Calculated properties

Calculations on gaseous As(O)H2 (name: dihydridooxoarsenic) with binary-encounter-Bethe (BEB) theory on G0W0 levels//ωB97X-D3(BJ) (remark: this method missed its lab check) yield a maximum total electron ionization cross section σ_max of 6.17 Å².

With HSE06, we obtain for a substitutional In impurity at the Ga site neighboring a substitutional Li impurity at the Ga site in hexagonal gallium nitride (charge 0, spin 1, about C1 symmetry, nucleus: Ga with 4 N at 1.93 to 1.95 Å, 3.32 Å from the atom with the most spin) (remark: the isotropic part lacks core polarization) a gallium-69 hyperfine parameter along the principal axis of weakest coupling of -48.3 MHz, an intermediate-magnitude principal value of the ⁶⁹Ga hyperfine tensor of -49.6 MHz and a ⁶⁹Ga A-tensor eigenvalue of largest magnitude of -51.0 MHz.